Computed values

1T-titanium diselenide was studied in PBE+D3(BJ), where its density equals 5.556 g/cm³, its mean distance to the nearest neighbour equals 2.541 Å, its lattice constant a equals 3.481 Å, its lattice constant c equals 5.862 Å and its mean distance from the Ti site to its 6 nearest neighbours equals 2.541 Å. As measured, TiSe2 (P-3m1) has a density of 5.26 g/cm³ (hexagonal) and a = 3.54, c = 5.99 Å (CdI2 type (C6)).

FeO6RbV [Imma] was studied in DFT-LDA, where its density equals 4.302 g/cm³, its mean distance to the nearest neighbour equals 1.929 Å, its lattice constant a equals 6.704 Å, its lattice constant b equals 6.901 Å, its lattice constant c equals 9.619 Å and its mean distance from the Fe site to its 6 nearest neighbours equals 1.790 Å.

CoGePdSi [Pmn2_1] was studied in DFT (PBE), where its density equals 7.820 g/cm³, its mean distance to the nearest neighbour equals 2.367 Å, its lattice constant a equals 3.332 Å, its lattice constant b equals 5.519 Å, its lattice constant c equals 6.145 Å and its mean distance from the Co site to its 10 nearest neighbours equals 2.623 Å.

Within DFT (PBE), AlGa3P2Sb2 [I2_12_12_1] is found to have a density of 4.468 g/cm³, a mean distance to the nearest neighbour of 2.491 Å, a lattice constant a of 5.850 Å, a lattice constant b of 5.852 Å and a lattice constant c of 23.52 Å.

InB7N8 [Amm2] was studied in PBE+D3(BJ), where its density equals 3.126 g/cm³, its mean distance to the nearest neighbour equals 1.479 Å, its lattice constant a equals 2.591 Å, its lattice constant b equals 13.26 Å, its lattice constant c equals 9.354 Å and its mean distance from the In site to its 3 nearest neighbours equals 1.908 Å.

Within DFT (PBEsol), BaO8P2Sn [P-3m1] is found to have a density of 4.183 g/cm³, a mean distance to the nearest neighbour of 1.689 Å, a lattice constant a of 5.201 Å, a lattice constant c of 7.558 Å and a mean distance from the Sn site to its 6 nearest neighbours of 2.023 Å. Experiment gives BaO8P2Sn (C2/m) a density of 4.369 g/cm³ (single crystal, 298 K, X-ray density, single-crystal X-ray diffraction).

HfGeO4 (hafnium germanate) [R-3m] was studied in DFT (PBEsol), where its density equals 8.814 g/cm³, its mean distance to the nearest neighbour equals 2.103 Å and its mean distance from the Ge site to its 8 nearest neighbours equals 2.100 Å.

Within DFT (PBE), I6LiNaO16 [P-4] (biaxially strained by +1.6% in the (100) plane) (remark: doubtful: the cells may differ in a second way, such as a distortion that only some of them made, so their differences needn't come from the stated change) is found to have a density of 4.296 g/cm³, a mean distance to the nearest neighbour of 1.887 Å, a shortest distance from Li to its first shell of neighbours of 2.163 Å, a longest distance from Li to its first shell of neighbours of 2.173 Å and a strain normal to the (100) plane of -0.643 %.

Within DFT (PBEsol), LiBiPCl [Pmn21] is found to have a density of 5.122 g/cm³, a mean distance to the nearest neighbour of 2.550 Å, a lattice constant a of 4.037 Å, a lattice constant b of 10.72 Å, a lattice constant c of 4.229 Å and a mean distance from the Li site to its 4 nearest neighbours of 2.489 Å.

Within DFT (PBEsol), HfO6Sr2Zr [P4/mbm] is found to have a density of 6.592 g/cm³, a mean distance to the nearest neighbour of 2.180 Å, a lattice constant a of 5.729 Å and a lattice constant c of 8.302 Å.

NbSeS [P-6m2] was studied in PBE+D3(BJ), where its density equals 5.651 g/cm³, its mean distance to the nearest neighbour equals 2.519 Å, its lattice constant a equals 3.368 Å, its lattice constant c equals 24.40 Å and its mean distance from the Nb site to its 6 nearest neighbours equals 2.532 Å.

In2NP [P-6m2] was studied in PBE+D3(BJ), where its density equals 5.427 g/cm³, its mean distance to the nearest neighbour equals 2.325 Å, its lattice constant a equals 4.027 Å, its lattice constant c equals 5.984 Å and its mean distance from the In site to its 3 nearest neighbours equals 2.325 Å.